First-principles data

At the DFT-PBEsol level, CaZnGa3 (space group I-4m2) shows a formation energy per atom of -0.40 eV per atom.